DFT (PBEsol) gives rhodium aluminide in P213, no. 198 a V/N of 13.6 Å³/atom.